| compound | space group | theory | result |
|---|---|---|---|
| Pu<sub>3</sub>BaRb<sub>2</sub>O<sub>12</sub> | R-3m | DFT-r2SCAN | energy above hull (E<sub>hull</sub>) 33 meV atom⁻¹; E<sub>coh</sub> 5.21 eV/atom; calculated density 6.42 g/cc; heat of formation with spin-orbit effects included -2.669 eV/atom |
| RhZnSr<sub>2</sub>O<sub>6</sub> | P2<sub>1</sub>/c | DFT-r2SCAN | electron effective mass m<sub>e</sub>* at 5° from the (001) normal 1.3 m_0; effective mass of electrons at an angle of 5° to the crystallographic a axis 2.4 m_0; m<sub>e</sub>* along b 2.4 m_0 |
| Zn<sub>11</sub>CuNb | C2/m | DFT-r2SCAN | density of states at the Fermi level 0.24 per eV per atom |
| PbEuBr4 | R-3m | r2SCAN+rVV10 | electric field gradient (EFG) V<sub>zz</sub> at europium nuclei 4.80 ×10²¹ V/m²; Eu-site field-gradient asymmetry parameter 0.00; magnitude of C<sub>Q</sub>(Eu) 105 MHz; highest nuclear quadrupole resonance frequency of europium 31.4 MHz |
| Eu<sub>5</sub>O<sub>10</sub>Se<sub>2</sub>Br<sub>3</sub> | C2/m | DFT-r2SCAN | average partial charge on europium by Bader partitioning 2.08 e; average partial charge on selenium by Bader partitioning 2.10 e; average partial charge on bromine by Bader partitioning -0.72 e; average partial charge on oxygen by Bader partitioning -1.25 e |
| Pd<sub>4</sub>ZrHf<sub>2</sub>As<sub>4</sub> | Pm | DFT-r2SCAN | compression modulus 136 GPa |
| Pt<sub>5</sub>MnGe | P4/mmm | DFT-r2SCAN | density of states at the Fermi level with spin-orbit coupling 0.54 per eV per atom |
| trigonal yttrium oxide sulfide | - | DFT-r2SCAN | electron DOS effective mass 1.1 m_0; N<sub>C</sub> (300 K) 2.9e+19 cm⁻³; gap to the next-higher conduction band 2.03 eV; valence-band hole effective mass 1.1 m_0; m<sub>dh</sub>* 3.1 m_0; effective density of states in the valence band at room temperature 1.4e+20 cm⁻³ |